Calculated properties

FeTi2BiO6 in I4mm, tetragonal | WC | net magnetization 0.42 Bohr magnetons per atom
Fe2PtB2 in P4/mbm, tetragonal | PBEsol+SOC | net magnetization 0.76 Bohr magnetons per atom
ZnMn2CrO6 in R3, rhombohedral, +0.75% (0001) biaxial strain | DFT-r2SCAN | net magnetization 0.40 Bohr magnetons per atom
FeGeAl in I4mm | DFT-PBEsol | net magnetization 0.33 Bohr magnetons per atom
LaCrC2 in Amm2, orthorhombic, magnetic configuration: parallel | PBEsol+SOC | net magnetization 0.29 Bohr magnetons per atom
TiTe3 in P4/mmm, on the lattice of SnTe3 | r²SCAN+SOC (remark: doubtful) | net magnetization 0.46 Bohr magnetons per atom
Sr2CaCoS6 in P21/c, monoclinic, ferromagnetic order | HSEsol | net magnetization 0.10 Bohr magnetons per atom
FeIr6Cu in P4/mmm, tetragonal, under uniaxial strain of -3.6% in the [110] direction | DFT (LDA) | net magnetization 0.00 Bohr magnetons per atom
Mo2CrRhN in P4/mmm | DFT-PBEsol | net magnetization 0.13 Bohr magnetons per atom
CrZrN2 in C2/m, monoclinic, magnetic moments in a 120° spiral | DFT-HSE06 | net magnetization 0.00 Bohr magnetons per atom
Fe3IrN in Pm-3m, cubic | DFT-r2SCAN | net magnetization 1.89 Bohr magnetons per atom
MnBPb in P21/m, monoclinic, magnetic configuration: parallel | DFT-PBEsol | net magnetization 0.73 Bohr magnetons per atom
MnCo2Mg3 in P4/mmm, tetragonal, lattice fixed to that of MnCo2Tl3 | PBEsol+SOC | net magnetization 1.12 Bohr magnetons per atom
RuCo3Rh in R3m, rhombohedral | DFT-r2SCAN | net magnetization 1.16 Bohr magnetons per atom
Sr2NiO4 in I4/mmm, tetragonal, ferromagnetic order | sX-LDA | net magnetization 0.00 Bohr magnetons per atom
MgZrIrCo in P-43m | TASK | net magnetization 0.16 Bohr magnetons per atom